Formula	Symmetry	Functional	Mean atomic volume [Å^3/atom]
MgTi2Pt4Zn	R-3m	PET-OMat-S (machine-learned potential)	15.6